DFT results

When the (310) surface of Mn3RhPd2 in C2/m is calculated with r²SCAN, the vacuum work function is 4.5 eV.
When a (310)-oriented tetragonal Hf5ON4 surface in #87 is calculated with r²SCAN, the vacuum work function is 2.2 eV.
We ran r²SCAN on a (10-10)-oriented trigonal Co5Te8 surface in #164 and found that its vacuum work function is 4.8 eV.
We ran r²SCAN on the (100) surface of Fe2Pt3 in Fdd2 and found that its vacuum work function is 5.1 eV.
When a (0001)-oriented trigonal Sc2SbI2 surface in #164 is calculated with r²SCAN, the vacuum work function is 3.8 eV.
When a (10-10)-oriented hexagonal Sn2Cu3Sb surface in #194 is calculated with r²SCAN, the vacuum work function is 4.5 eV.
We ran r²SCAN on the (311) surface of CaMgPd2 in Fm-3m and found that its vacuum work function is 2.9 eV.
When a (111)-oriented orthorhombic GaZn2Y surface in #63 is calculated with r²SCAN, the vacuum work function is 4.0 eV.
We ran PBEsol on a (111)-oriented cubic NbRu2Ge surface in #225 and found that its vacuum work function is 4.8 eV.
We ran r2SCAN+rVV10 on the (211) surface of Ta5SiSb2 in I4/mcm and found that its vacuum work function is 4.0 eV.
When the (20-1) surface of Ba3MgAu3 in C2/m is calculated with r²SCAN, the vacuum work function is 2.3 eV.
We ran r²SCAN on a (0001)-oriented rhombohedral Ni3CoP8 surface in #148 (without spin polarization) and found that its vacuum work function is 5.1 eV.
We ran r²SCAN on the (111) surface of USi3 in Pm-3m and found that its vacuum work function is 3.8 eV.
When a (001)-oriented tetragonal Lu5CN4 surface in #129 is calculated with r²SCAN, the vacuum work function is 4.5 eV.
When the (11-20) surface of TiSiC2 in P3m1 is calculated with r²SCAN, the vacuum work function is 4.7 eV.
When a (203)-oriented orthorhombic PtPd2 surface in #62 is calculated with r2SCAN+rVV10, the vacuum work function is 5.5 eV.